First-principles data

Within evGW0@PBEsol, tetragonal ordered Mg0.5Zn0.5SiP2 (space group I-4) is found to have a calculated widest DOS gap near the Fermi level E_F of 1.892 eV and a calculated gap between the highest occupied and lowest unoccupied levels of 1.892 eV. A neutral Pd-on-Mn antisite in MnPd2Ga (space group I4/mmm) (32-atom cell) was studied in DFT-r2SCAN, where its near-Fermi-level density of states (DOS, window half-width ≈ 0.4 eV) equals 0.386 states/eV per atom, its spin polarisation in the vicinity of the Fermi level equals -19.35 %, its total spin moment per cell equals 31.04 μB and its largest local magnetic moment (spin contribution) equals 4.157 μB.